{"formula": "orthorhombic FeGe4NiY2", "sg": "Amm2", "xc": "PBEsol", "formation energy [eV/atom]": -0.68}